crystal  method  remark  result
single Ni adatom at an A step (with a square microfacet) of Ru(0001)  PBEsol  the same calculation in r2SCAN+rVV10 missed its lab check on barriers  hop barrier on the terrace at the top of the step 0.316 eV; hopping activation energy along the base of the step 0.807 eV; hopping barrier for interlayer transport down the step, measured from the upper-edge site 0.702 eV; Schwoebel barrier for hopping over the step edge (descent saddle less terrace saddle) 0.470 eV; step-descent barrier by exchange, from the upper step edge 0.878 eV; Ehrlich–Schwoebel barrier for exchange (step-descent saddle energy minus terrace saddle energy) 0.646 eV
single Co adatom at a triangular-microfacet step edge (B step) on the (111) face of Cu  r2SCAN+rVV10  this method missed its lab check on barriers  hop barrier on the terrace at the top of the step 0.034 eV; hopping activation energy along the base of the step 0.351 eV; hopping barrier for interlayer transport down the step, measured from the upper-edge site 0.615 eV; Schwoebel barrier for hopping over the step edge (descent saddle less terrace saddle) 0.581 eV; step-descent barrier by exchange, from the upper step edge 0.148 eV; Ehrlich–Schwoebel barrier for exchange (step-descent saddle energy minus terrace saddle energy) 0.114 eV
homoepitaxial Rh adatom at a close-packed step on Rh(100)  RPBE  the same calculation in r2SCAN+rVV10 missed its lab check on barriers  hop barrier on the terrace at the top of the step 0.913 eV; hopping activation energy along the base of the step 0.691 eV; hopping barrier for interlayer transport down the step, measured from the upper-edge site 1.200 eV; Schwoebel barrier for hopping over the step edge (descent saddle less terrace saddle) 0.348 eV; step-descent barrier by exchange, from the upper step edge 1.019 eV; Ehrlich–Schwoebel barrier for exchange (step-descent saddle energy minus terrace saddle energy) 0.167 eV
single W adatom at a triangular-microfacet step edge (B step) on the (111) face of Au  PBEsol  the same calculation in r2SCAN+rVV10 missed its lab check on barriers; it may sink or react before it hops  hop barrier on the terrace at the top of the step 0.137 eV